cubic carbon (C) [Fd-3m], Ni(C) defect, charge +1, spin 1/2, about C2v symmetry, nucleus: C with 4 C at 1.52 to 1.56 Å, 2.47 Å from the atom with the most spin, mean of 4 alike by HSE06 => isotropic ¹³C hyperfine coupling constant -10.2 MHz, ¹³C anisotropic hyperfine parameter b (A∥ = a + 2b) 0.74 MHz, net spin within the atom's Voronoi cell -0.002 electrons, spin-up minus spin-down s occupation in the atom's PAW sphere -0.002 electrons, site-projected net spin of p character (PAW sphere) -0.005 electrons